[r2SCAN+rVV10//rev-vdW-DF2] H2O(ads) → OH(ads) + H(ads) on Mo(110) at an I precoverage of 6.2 nm⁻², supercell area of 1.12 nm² (remark: the same calculation in rev-vdW-DF2 missed its lab check on clean surfaces' barriers; any barrier to entering the layer is left out): transition-state energy relative to the gas-phase reactant = 0.05 eV